Q: What does r2SCAN give for B on Si's site next to O on N's site in β-Si3N4 (P63/m) (in its lowest form at each charge) (remark: not checked against measurements)?
A: The P_min (q = 0), lowest principal value of the elastic dipole tensor P_ij (P > 0 for expansion) is -14.3 eV, the P_2 (q = 0), elastic dipole tensor eigenvalue with P_1 ≤ P_2 ≤ P_3 (positive for expansion) is -8.9 eV and the elastic dipole tensor, max. principal value (q = 0, > 0 for expansion) is 1.5 eV.

Task: estimate the r2SCAN result for As on Si's site next to interstitial F in 4H-SiC (P63mc) (in its lowest form at each charge) (remark: not checked against measurements).
Answer: P_min (q = 0), lowest principal value of the elastic dipole tensor P_ij (P > 0 for expansion) 14.2 eV, P_2 (q = 0), elastic dipole tensor eigenvalue with P_1 ≤ P_2 ≤ P_3 (positive for expansion) 15.4 eV and elastic dipole tensor, max. principal value (q = 0, > 0 for expansion) 16.2 eV

Q: What does DD-r2SCAN give for Au_Zr in monoclinic ZrO2 (P21/c, #14) (lowest formation energy configuration for each q) (remark: the supercell may bias an open shell's anisotropy; not checked against measurements)?
A: The lowest principal value of the force dipole tensor at defect charge q = +2, Fermi level at the top of the valence band (positive when it dilates the crystal) is -9.4 eV, the P_2 (principal elastic dipole components ordered P_1 ≤ P_2 ≤ P_3, positive = expansive), q = +2, E_F = E_VBM is 3.6 eV and the P_1 in the +2 charge state for E_F = E_v (elastic dipole principal values ordered P_1 ≥ P_2 ≥ P_3, positive for dilatation of the crystal) is 5.2 eV.

Task: estimate the HSE06 result for W_Al in wurtzite AlN (P63mc, #186) (lowest formation energy configuration for each q) (remark: not checked against measurements).
Answer: lowest principal value of the force dipole tensor at defect charge q = +1, Fermi level at the top of the valence band (positive when it dilates the crystal) 6.7 eV, P_2 (principal elastic dipole components ordered P_1 ≤ P_2 ≤ P_3, positive = expansive), q = +1, E_F = E_VBM 6.7 eV and P_1 in the +1 charge state for E_F = E_v (elastic dipole principal values ordered P_1 ≥ P_2 ≥ P_3, positive for dilatation of the crystal) 7.4 eV

Task: estimate the DD-r2SCAN result for B_Si in sinoite (Si2N2O) (lowest formation energy configuration for each q) (remark: not checked against measurements).
Answer: lowest principal value of the force dipole tensor at defect charge q = -1, Fermi level at the top of the valence band (positive when it dilates the crystal) -6.9 eV, P_2 (principal elastic dipole components ordered P_1 ≤ P_2 ≤ P_3, positive = expansive), q = -1, E_F = E_VBM -5.7 eV and P_1 in the -1 charge state for E_F = E_v (elastic dipole principal values ordered P_1 ≥ P_2 ≥ P_3, positive for dilatation of the crystal) -5.0 eV

Task: estimate the r2SCAN result for P on Ga's site in wurtzite GaN (P63mc) (in its lowest form at each charge) (remark: not checked against measurements).
Answer: lowest principal value of the force dipole tensor at defect charge q = +2, Fermi level at the top of the valence band (positive when it dilates the crystal) -9.6 eV, P_2 (principal elastic dipole components ordered P_1 ≤ P_2 ≤ P_3, positive = expansive), q = +2, E_F = E_VBM -3.7 eV and P_1 in the +2 charge state for E_F = E_v (elastic dipole principal values ordered P_1 ≥ P_2 ≥ P_3, positive for dilatation of the crystal) -3.7 eV

Task: estimate the PBEsol result for Pd_i in monoclinic HfO2 (most stable configuration on the diffusion path) (remark: not checked against measurements).
Answer: P_min (q = 0), lowest principal value of the elastic dipole tensor P_ij (P > 0 for expansion) 8.1 eV, P_2 (q = 0), elastic dipole tensor eigenvalue with P_1 ≤ P_2 ≤ P_3 (positive for expansion) 11.9 eV and elastic dipole tensor, max. principal value (q = 0, > 0 for expansion) 16.6 eV

Task: estimate the r2SCAN result for N_C–B_C in diamond (C) (lowest formation energy configuration for each q).
Answer: lowest principal value of the force dipole tensor at defect charge q = -1, Fermi level at the top of the valence band (positive when it dilates the crystal) 1.3 eV, P_2 (principal elastic dipole components ordered P_1 ≤ P_2 ≤ P_3, positive = expansive), q = -1, E_F = E_VBM 1.4 eV and P_1 in the -1 charge state for E_F = E_v (elastic dipole principal values ordered P_1 ≥ P_2 ≥ P_3, positive for dilatation of the crystal) 23.9 eV

Q: What does DD-r2SCAN give for V_Al–N_O in theta-Al2O3 (lowest formation energy configuration for each q) (remark: the supercell may bias an open shell's anisotropy; not checked against measurements)?
A: The P_min (q = 0), lowest principal value of the elastic dipole tensor P_ij (P > 0 for expansion) is -3.1 eV, the P_2 (q = 0), elastic dipole tensor eigenvalue with P_1 ≤ P_2 ≤ P_3 (positive for expansion) is -2.7 eV and the elastic dipole tensor, max. principal value (q = 0, > 0 for expansion) is 18.9 eV.

Task: estimate the HSEsol result for Li_Ga in beta-Ga2O3 (C2/m, #12) (lowest formation energy configuration for each q) (remark: the supercell may bias an open shell's anisotropy; not checked against measurements).
Answer: lowest principal value of the force dipole tensor at defect charge q = -1, Fermi level at the top of the valence band (positive when it dilates the crystal) 0.8 eV, P_2 (principal elastic dipole components ordered P_1 ≤ P_2 ≤ P_3, positive = expansive), q = -1, E_F = E_VBM 1.0 eV and P_1 in the -1 charge state for E_F = E_v (elastic dipole principal values ordered P_1 ≥ P_2 ≥ P_3, positive for dilatation of the crystal) 2.7 eV

Task: estimate the r2SCAN result for F_i–V_Si in diamond cubic Si (lowest formation energy configuration for each q) (remark: the spin is unsure).
Answer: lowest principal value of the force dipole tensor at defect charge q = -1, Fermi level at the top of the valence band (positive when it dilates the crystal) -3.6 eV, P_2 (principal elastic dipole components ordered P_1 ≤ P_2 ≤ P_3, positive = expansive), q = -1, E_F = E_VBM -3.6 eV and P_1 in the -1 charge state for E_F = E_v (elastic dipole principal values ordered P_1 ≥ P_2 ≥ P_3, positive for dilatation of the crystal) 5.7 eV

Task: estimate the RPBE result for V_Ta–Mn_Ta in WC-type TaN (most stable configuration on the diffusion path) (remark: not checked against measurements).
Answer: P_min, lowest principal value of the elastic dipole tensor P_ij (P > 0 for expansion) -27.2 eV, intermediate eigenvalue of the elastic dipole tensor (positive for lattice expansion) -4.3 eV and largest principal value of the elastic dipole tensor (positive for lattice expansion) -2.5 eV

Q: What does r2SCAN give for interstitial C in HfSiO4 (I41/amd) (in the lowest form on its migration path) (remark: a rival form or path lies close; not checked against measurements)?
A: The lowest principal value of the force dipole tensor at defect charge q = -2, Fermi level at the top of the valence band (positive when it dilates the crystal) is 10.7 eV, the P_2 (principal elastic dipole components ordered P_1 ≤ P_2 ≤ P_3, positive = expansive), q = -2, E_F = E_VBM is 15.3 eV and the P_1 in the -2 charge state for E_F = E_v (elastic dipole principal values ordered P_1 ≥ P_2 ≥ P_3, positive for dilatation of the crystal) is 22.7 eV.

Q: What does r2SCAN give for interstitial Hf in hexagonal La2O3 (P-3m1) (in the lowest form on its migration path) (remark: not checked against measurements)?
A: The lowest principal value of the force dipole tensor at defect charge q = +4, Fermi level at the top of the valence band (positive when it dilates the crystal) is 11.2 eV, the P_2 (principal elastic dipole components ordered P_1 ≤ P_2 ≤ P_3, positive = expansive), q = +4, E_F = E_VBM is 12.4 eV and the P_1 in the +4 charge state for E_F = E_v (elastic dipole principal values ordered P_1 ≥ P_2 ≥ P_3, positive for dilatation of the crystal) is 39.8 eV.

Q: What does HSEsol give for F_O–Cu_Zn in wurtzite ZnO (lowest formation energy configuration for each q) (remark: not checked against measurements)?
A: The lowest principal value of the force dipole tensor at defect charge q = +1, Fermi level at the top of the valence band (positive when it dilates the crystal) is 2.2 eV, the P_2 (principal elastic dipole components ordered P_1 ≤ P_2 ≤ P_3, positive = expansive), q = +1, E_F = E_VBM is 6.1 eV and the P_1 in the +1 charge state for E_F = E_v (elastic dipole principal values ordered P_1 ≥ P_2 ≥ P_3, positive for dilatation of the crystal) is 7.5 eV.

Task: estimate the HSE06 result for Y_Ge in rutile GeO2 (P42/mnm, #136) (lowest formation energy configuration for each q) (remark: the supercell may bias an open shell's anisotropy; not checked against measurements).
Answer: P_min (q = 0), lowest principal value of the elastic dipole tensor P_ij (P > 0 for expansion) 19.8 eV, P_2 (q = 0), elastic dipole tensor eigenvalue with P_1 ≤ P_2 ≤ P_3 (positive for expansion) 27.7 eV and elastic dipole tensor, max. principal value (q = 0, > 0 for expansion) 35.2 eV